First-principles data

Calculations on the band of the Hf-O stretch of OH bonded to Hf (one mode per cell) at the reacting site after the step O-H* + RuCp2 → O-Ru(C5H5)* + CpH on hydroxyl-terminated monoclinic HfO2(-111) with 2.3 terminal and 2.3 bridged OH per nm² (simulation cell of 1.3 nm²) with PBEsol (remark: not checked against measurements; the product may have lower forms; less sure, as it couples to atoms that were held; rough, from few k-points) yield an integrated IR absorption intensity per cell, summed over both in-plane polarisations of 47 km/mol. With r2SCAN, we obtain for tetragonal (P42/nmc) Hf0.5Zr0.5O2 with uncompensated vacancies on 3.12% of the O sites (clamped to the polar phase's (111) plane at 0% biaxial strain, in its own lowest orientation, one quasi-random Hf16Zr16O62 cell) (remark: the same calculation in r2SCAN+rVV10 missed its lab check) a ΔE relative to the polar Pca2_1 film of 46.2 meV per formula unit. Calculations on vacancy-assisted Mg migration in niobium subnitride (P-31m) (substituting for Nb, as a complex with a vacant Nb site) with r2SCAN (remark: this method missed its lab check) yield a diffusion activation energy at constant vacancy concentration of 3.20 eV. Calculations on Ti on the Ga site in zinc-blende gallium monophosphide (charge: 0 e, spin state: S = 1/2, approximate point group: 222 (D2)) with HSE06 yield a net unpaired spin on all gallium atoms combined of 0.06 electrons, a net unpaired spin on all phosphorus atoms combined of 0.00 electrons and a net unpaired spin on all titanium atoms combined of 0.94 electrons. With r2SCAN, we obtain for an O atom (bonded to 1 In and 2 Ga at 1.79 to 2.18 Å) in a-In-Ga-O (cation ratio In:Ga = 1:1) (defect-free quenched configuration #5) (remark: such values missed their lab check; a learned potential made the glass) a nuclear quadrupole coupling constant C_Q of ¹⁷O of 5.09 MHz and an EFG tensor asymmetry of 0.38. With r2SCAN, we obtain for an O atom (of a hydroxyl; neighbours Zn at 2.12 Å (which has 4 O), In at 2.13 Å (5 O), In at 2.25 Å (6 O); H at 1.023 Å; 1.02 Å from the defect) at interstitial H (charge +1; as a hydroxyl; nearest metals In at 2.6 Å, In at 2.7 Å, In at 2.7 Å, Zn at 2.8 Å and In at 2.9 Å) in a-In-Zn-O (cation ratio In:Zn = 2:1) (remark: not checked against measurements; a learned potential made the glass; includes a lasting rearrangement of the glass; without the cell's charged background, about 0.2 eV higher per unit of positive charge; with the core hole its sign may differ) an initial-state O 1s core-level binding energy shift relative to the O average in the defect-free film of 0.84 eV and an initial-state oxygen 1s core-electron binding energy minus that of the same atom without the defect of 0.49 eV. Calculations on a freestanding Hf0.5Zr0.5O2 membrane with (101) faces and 8 cation layers, derived from the polar oIII polymorph (Pca2_1) (c as the polar axis, Hf layers alternating with Zr layers, each surface carrying 1 adsorbed HCl per 37 Å²) with r2SCAN+rVV10 (remark: not checked against measurements; the bare film is only metastable; it may have no barrier to the lower form; sensitive to the arrangement of H; only metastable) yield an ionisation potential shift relative to the clean slab (measured from the bulk valence band maximum, averaged over the two faces) of 1.43 eV. Calculations on a Zn atom (bonded to 4 O; 2.25 Å from the defect) at an O vacancy holding two H (charge +2; as one H on metal and a hydroxyl; the missing O was bonded to 2 In and 2 Zn; nearest metals Zn at 1.9 Å, In at 2.2 Å, In at 2.5 Å, Zn at 2.6 Å and Ga at 3.3 Å) in amorphous indium gallium zinc oxide with an atomic ratio of In:Ga:Zn = 1:1:2 with r2SCAN (remark: not checked against measurements; a learned potential made the glass; without the cell's charged background, about 0.2 eV higher per unit of positive charge; with the core hole its sign may differ) yield an initial-state Zn 1s core-level binding energy shift relative to the Zn average in the defect-free film of 0.55 eV and an initial-state zinc 1s core-electron binding energy minus that of the same atom without the defect of 0.62 eV. With transition-state theory on rev-vdW-DF2//r2SCAN+rVV10, we obtain for the etch step (*N)SiF3 + H2S(g) → *NH + SiF3(SH)(g) (H2S breaking the last Si-N back bond; once the site has reacted with 2 HF; the site also has a dative bond) on (0001) surface of β-Si3N4 terminated by NH2 (6.0 nm⁻²) and NH (6.0 nm⁻²) (in-plane cell area of 1.50 nm²) (remark: r2SCAN+rVV10 missed its lab check on barriers; other bonds change too; the reference surface relaxed to a lower form) a log₁₀[r(1 Torr, 25 °C)/s⁻¹] for reaction from the gas phase (r per free site) of -11.2, a log₁₀[r(1 Torr, 250 °C)/s⁻¹] for reaction from the gas phase (r per free site) of -5.5, a log₁₀[r(1 Torr, 600 °C)/s⁻¹] for reaction from the gas phase (r per free site) of -2.3, a log10 of the forward rate constant (s⁻¹) at 25 °C, starting from the adsorbed reactant of -6.1, a log10 of the forward rate constant (s⁻¹) at 250 °C, starting from the adsorbed reactant of 1.5 and a log10 of the forward rate constant (s⁻¹) at 600 °C, starting from the adsorbed reactant of 5.6. With HSE06, we obtain for the vacancy-C pair (V_B–C_B) in h-boron nitride (at the measured lattice, charge 0, spin 1, about Cs symmetry, nucleus: N with 2 B at 1.39 to 1.41 Å, 2.73 Å from the atom with the most spin) (remark: not fully relaxed) a local p-channel spin population (PAW-sphere projection) of 0.519 electrons. With detailed balance with unit sticking on rev-vdW-DF2, we obtain for the N,N'-dimethylacetamidinate complex Al(Me-amd)(CH3)2 adsorbed on Ru(0001) (Me-amd: N,N'-dimethylacetamidinate) (remark: this method missed its lab check on binding energies; a bond is so stretched that an adsorbate may be little more than its pieces; some starts fell apart, so it may be short-lived) a log10 of the desorption rate constant in s⁻¹ at 300 °C of -1.9 and a log10 of the desorption rate constant in s⁻¹ at 400 °C of 1.5. With DD-PBE0 on HSE06 geometries, we obtain for Pt on Ti's site in tetragonal SrTiO3 (I4/mcm) (charge -1, spin 1/2, about C1 symmetry, nucleus: Ti with 6 O at 1.81 to 2.06 Å, 3.94 Å from the atom with the most spin) (remark: hardly checked against measurements for such a metal; some of the distortion may be the host's own) an isotropic part of the ⁴⁷Ti hyperfine tensor of -7.24 MHz and a ⁴⁷Ti anisotropic hyperfine coupling b (A∥ = a + 2b) of -1.86 MHz. With rev-vdW-DF2, we obtain for the band of the torsion of CH3 bonded to C (mixed with the motion of the slab's own bonds; one mode per cell) at the reacting site after the step Si-H* + Hf(NEtMe)4 → Si-Hf(NEtMe)3* + HNEtMe on Si0.5Ge0.5(100)-(2×1) with the single dangling bond of every dimer atom passivated by H (simulation cell of 1.2 nm²) (remark: one random arrangement of the alloy; the product may have lower forms; less sure, as it couples to atoms that were held) a harmonic wavenumber of 301 cm-1. Calculations on an ordered monolayer of the phosphonic acid C6H7O3P (R-PO(OH)2 → RPO3H* + ½ H2, R = phenyl) on adsorbate-free TiC(100) (Γ = 3.57 molecules nm⁻², 1/cell) with optB88-vdW on rev-vdW-DF2 geometries (remark: not checked against measurements; noisy by about 0.05 eV) yield a Φ_bare of 4.70 eV. With HSE06 on r2SCAN geometries, we obtain for an O atom (bonded to 1 Ga and 3 Zn; 2.87 Å from the defect) at an O vacancy holding two H (charge 0; as two H on metals; the missing O was bonded to 1 Ga and 3 Zn; nearest metals Ga at 1.8 Å, Zn at 2.1 Å, Zn at 2.2 Å, Zn at 3.1 Å and Zn at 3.2 Å) in a-Ga-Zn-O (cation ratio Ga:Zn = 1:2) (remark: such values missed their lab check; a learned potential made the glass; includes a lasting rearrangement of the glass) a nuclear quadrupole coupling constant C_Q of ¹⁷O of -3.11 MHz. Calculations on the band of the O-H stretch of weakly hydrogen-bonded OH bonded to Si (one mode per cell) at the reacting site before the step O-HfBr3* + H2S → O-HfBr2(SH)* + HBr (earlier: HfBr4 binds at O-H and loses Br as HBr) on α-cristobalite SiO2(101) with 4.9 single silanols per nm² (1.6 nm² cell) with rev-vdW-DF2 (remark: not checked against measurements) yield an infrared intensity per cell for polarization perpendicular to the surface of 130 km/mol.